Simulation summary

| crystal | system | functional | remark | infrared intensity (per cell, field normal to the surface) [km/mol] |
|---|---|---|---|---|
| α-cristobalite SiO2(101) surface with 4.9 single silanol groups per nm² | band of the antisymmetric deformation of CH3 bonded to Si (6 modes per cell) at the reacting site before the step O-SiMe3* + Al2Me6 → O-Al2Me5* + SiMe4 (earlier: SiMe3(NMe2) binds at O-H and loses NMe2 as HNMe2), lateral cell size 1.6 nm² | r2SCAN+rVV10 | not checked against measurements | 12 |